Simulation summary

[optB88-vdW on rev-vdW-DF2 geometries] pristine (111) facet of Ag, ordered monolayer of the alkyne C8H6 (R-C≡CH → RCC* + ½ H2, R = phenyl) (remark: this kind of calculation missed its lab check): most favourable monolayer density in terms of energy per molecule (of 3.47, 3.97 and 4.63) = 4.63 molecules/nm²